DFT results

crystal	symmetry	case	theory	result
Sc5In4Ga	P4/mmm	neutral In-on-Ga antisite, 40-atom cell	BEEF-vdW	near-Fermi-level density of states (DOS, window half-width ≈ 0.4 eV) 0.871 states/eV per atom
Zr5In	Cmmm	(100) surface, 4.4 Å film	r2SCAN meta-GGA	work function Φ 3.62 eV